Computed values

With r²SCAN, we obtain for the lithium rhodium selenide LiRhSe2 [No. 164] (remark: doubtful) a me* of 0.54 mₑ.
Calculations on the cadmium aluminum selenide Cd2Al2Se5 [No. 164] with TM yield a me* of 0.16 mₑ.